{"formula": "a single Al adatom on Cu(110) under 1.5% of biaxial tension", "xc": "transition-state theory on RPBE with r²SCAN+rVV10's prefactor", "remark": "not checked against measurements", "rate per path of hopping in the second easiest direction (25 °C) [s⁻¹]": 0.00024, "rate per path of hopping in the second easiest direction (100 °C) [s⁻¹]": 0.47, "rate per path of hopping in the second easiest direction (250 °C) [s⁻¹]": 2700, "rate per path of hopping in the second easiest direction (400 °C) [s⁻¹]": 320000}
{"formula": "β-Ga₂O₃", "sg": "C2/m, #12", "case": "Ga-site Ag, charge -1, spin 1/2, on the Ga site with 6 O at a mean 2.00 Å, about C1 symmetry, nucleus: O with 3 Ga at 1.85 to 2.07 Å and 1 Ag at 2.14 Å, 2.14 Å from the atom with the most spin", "xc": "HSE06", "net p spin on the atom (in its PAW sphere) [electrons]": 0.108}
{"formula": "clean Al(111) single-crystal surface", "case": "ordered monolayer of the thiol C12H23F3S (R-SH → RS* + ½ H2, R = 12,12,12-trifluorododecyl)", "xc": "rev-vdW-DF2", "remark": "this kind of calculation missed its lab check", "packing density with the lowest energy per molecule (out of 3.63, 4.15 and 4.84) [molecules/nm²]": 3.63}
{"formula": "a-InGaO (In:Ga = 2:1)", "case": "In atom (bonded to 5 O at 2.04 to 2.31 Å), defect-free, quenched sample 3", "xc": "r²SCAN with semicore states", "remark": "such values missed their lab check, which had only other elements; a learned potential made the glass", "quadrupole coupling C_Q of ¹¹⁵In [MHz]": 191}
{"formula": "clean AlN(10-10)", "case": "ordered monolayer of the carboxylic acid C7HF5O2 (R-COOH → RCOO* + H*, R = pentafluorophenyl, H* on a surface anion), 4.32 molecules per nm², 2 per cell", "xc": "rev-vdW-DF2", "mean number of bonds to the surface [per molecule]": 1.5, "mean bond length from the molecule's O to the surface's Al [Å]": 1.85}
{"formula": "gaseous germanium tetrafluoride (GeF4)", "case": "Ge atom (bonded to 4 F), isolated molecule", "xc": "all-electron r²SCAN ΔSCF on r²SCAN+rVV10 geometries", "core-level Ge 3d5/2 binding-energy shift (relative to Ge bonded to 4 H in gaseous GeH4) [eV]": 4.27}
{"formula": "3C-SiC", "case": "C-site F, charge +2, 1 unpaired electron, no free-carrier scattering, 1e20 defects/cm³", "xc": "r²SCAN + T-matrix and Boltzmann transport", "remark": "this method missed its lab check on dopants that give free carriers; the defect's scattering is probably a little low; leaves out scattering by the defect's spin or reorientation; may not be converged in the phonon mesh; rough, as an atom is too loosely held to be harmonic", "reduction of the lattice thermal conductivity at 300 K [%]": 68, "added thermal resistivity at 300 K [m K/kW]": 4.1}
{"formula": "CH₃CH(CH₃)NH₂* → CH₃CH(CH₂)NH₂* + H* on the Al-terminated NiAl(100) surface", "xc": "optB88-vdW//rev-vdW-DF2", "remark": "not checked against measurements", "reaction energy (each species adsorbed separately) [eV]": -0.85}